Simulation summary

compound  space group  system  functional  result
Ta7Nb  I4/mmm  -  r²SCAN  density of states within about 0.2 eV of the Fermi level 1.310 states/eV per atom
rhombohedral CoAlF6  R-3  (10-10)-oriented surface, film 7.2 angstroms in thickness  PBEsol  density of states within about 0.2 eV of the Fermi level 0.356 states/eV per atom; spin polarisation near the Fermi level -100 %; largest spin moment on one atom 3.043 μB
tetragonal BaIrPdIn2  P4/nmm  -  vdW-DF2  density of states within about 0.2 eV of the Fermi level 0.546 states/eV per atom
tetragonal LaNiGa3  I-4m2  (100)-oriented surface, film 8.4 angstroms in thickness  PBEsol  density of states within about 0.2 eV of the Fermi level 0.611 states/eV per atom